Q: What does r2SCAN+rVV10 give for R-niobium pentoxide?
A: The density is 4.53 g/cm³, the energy above competing phases is 29 meV/atom and the cohesive energy is 6.87 eV/atom.
Experiment gives Nb2O5 (phase not stated) a density of 4.55 g/cm³ and a cohesive energy of 6.79 eV per atom.

Q: What does DFT-r2SCAN give for Li5BaCu3 in P6/mmm, No. 191?
A: The largest atomic moment is 0.14 μB, the magnetisation is 0.05 T, the size of the spin polarisation at Fermi level is 16 % and the lead of parallel spins over the best other order is 35 meV per magnetic atom.